Calculated properties

Formula & Space group & System & Functional & Remark & Result \\
\hline
Si (Fd-3m) with N on 0.463% of the Si sites (2.3×10²⁰ cm⁻³) & - & periodic array of neutral dopants, at the undoped r2SCAN lattice, site symmetry 3m, no spin-orbit coupling & TASK on r2SCAN geometries & not checked against measurements; another form is close in energy, and other methods may prefer it & magnetic moment per dopant atom 1 μ_B; μ(N) 0.05 μ_B; magnetic moment on the atoms neighboring N 0.27 μ_B \\
gaseous Cr(CO)4(PH3) & - & name: tetracarbonyl(phosphine)chromium & binary-encounter-Bethe (BEB) theory on Hartree-Fock orbitals with an ωB97M-V threshold & not checked against measurements; its ionization threshold is unsure & electron-impact TICS at 50 eV 16.1 Å²; electron-impact TICS at 70 eV 17.9 Å²; electron-impact TICS at 100 eV 18.2 Å²; electron-impact TICS at 200 eV 15.5 Å²; electron-impact TICS at 500 eV 9.67 Å²; electron-impact TICS at 1000 eV 6.01 Å² \\
tetragonal (P42/nmc) ZrO2 with La on 12.5% of the cation sites and W on 6.25% of the cation sites & - & stress-free, one quasi-random Zr26La4W2O64 cell & r²SCAN & not checked against measurements; the tetragonal cell is distorted, and is tetragonal only on average & pseudocubic lattice parameter, shortest axis 5.162 Å; middle pseudocubic lattice parameter 5.181 Å; largest of the three pseudocubic cell lengths 5.358 Å \\
hydroxylated (001) surface of anatase TiO$_2$ with 4.7 terminal OH groups per nm² & - & C atom (in C4H9O; bonded to 3 H and C; one of 3 alike) of the adsorbed product of the step OH* + tBuOH → OtBu* + H2O, adsorbed at an areal density of 0.78/nm² & r2SCAN ΔSCF on r2SCAN+rVV10 geometries & the real surface's full reconstruction is left out; the product may have lower forms & C 1s binding energy (referenced to the vacuum level of the adsorbate-free surface, calibrated to one measured line) 289.84 eV \\
2H-WSe2 & P63/mmc & P on Se's site, 2H polytype, at the measured lattice, charge 0, C3v symmetry & r²SCAN & - & mean P–W distance (defect P to 3 W neighbours) 2.401 Å; total spin moment m$_{spin}$ 1 μ_B \\
RhOCp adsorbed on Rh(100) & - & - & r2SCAN+rVV10//rev-vdW-DF2 & the same calculation in rev-vdW-DF2 missed its lab check; a bond is so stretched that an adsorbate may be little more than its pieces & E$_{form}$ using solid Rh and CH$_4$, H$_2$O and H$_2$ gases as references 5.02 eV \\
SiH$_2$Cl adsorbate on the NiSi(111) slab with mixed Ni–Si termination and a pre-existing Cl adlayer of 6.9 atoms/nm² & - & 1.16 nm² surface supercell & rev-vdW-DF2 & this method missed its lab check on clean surfaces & ΔE$_f$ (vs. SiH$_4$(g), HCl(g), H$_2$(g)) -1.16 eV; adsorption energy difference from the bare surface (positive if weaker) 0.61 eV \\
bilayer of H-WSTe (S-W-Te from the bottom) in AbA CaC stacking & - & stacking order: bottom → top, anions: uppercase & r2SCAN+rVV10 & not checked against measurements; rough, as the gap is nearly or fully closed & calculated E$_{gap}$ 0.03 eV \\